RbTlIn2I4 [No. 10], Hg incorporated on the Tl sublattice, 1/4 substitution by DFT (PBEsol) -> theoretical maximum gap around the Fermi energy 1.384 eV, theoretical HOMO-LUMO gap 0.000 eV
Sc3HfCu2 [P4/mmm], (110) surface, 4.5 Å film by r2SCAN+SOC -> work function φ 3.29 eV
La2Ni3IrSn4 [No. 21], Pb incorporated on the Sn sublattice (site 2 of 3), 1/12 substitution by DFT (PBEsol) -> substitution energy 0.85 eV
Mn3Pd7 [No. 12] by DFT (LDA) (remark: not the ground state; doubtful: it includes the strain energy of another functional's geometry) -> E_f -0.08 eV/atom
PtBiSb [No. 198] by DFT (r2SCAN) -> E_f -0.39 eV/atom
Ra2Sn [Fm-3m], (110) surface, 9.0 Å film by r2SCAN+SOC (remark: doubtful) -> mean density of states in a window of roughly ±0.2 eV centred on EF 0.535 states/eV per atom
SrSnS2 [No. 11] by DFT (r2SCAN) -> E_f -1.43 eV/atom
(11-20) MgScAu2Si2 surface [No. 187], 8.4 Å slab by TM (remark: doubtful: it includes the strain energy of another functional's geometry) -> γ_surf 1.57 J m⁻²
monoclinic tungsten(VI) oxide [No. 14], La incorporated on the W sublattice (site 2 of 2), 1/8 substitution by DD-r2SCANH -> theoretical maximum gap around the Fermi energy 2.237 eV, theoretical HOMO-LUMO gap 2.237 eV, total spin magnetic moment of the cell 1 μB, highest spin moment of any atom 0.885 μB [expt.: undoped WO3 (P21/c): band gap 2.6 eV]
(11-20) LaRh2CoGa4 surface [No. 166], 8.3 Å slab by hybrid DFT (HSE06) -> work function φ 4.03 eV
BaLaPd2Sb2 [No. 164], neutral Pd on the La site, 24 atoms per supercell, pure elements as reference by hybrid DFT (HSE06) (remark: doubtful: it includes the strain energy of another functional's geometry) -> ΔEf 4.65 eV
La3In2, (010) film, ~7 Å thick, outermost In replaced by Ga by v2-sregTM -> theoretical energy gap 0.00 eV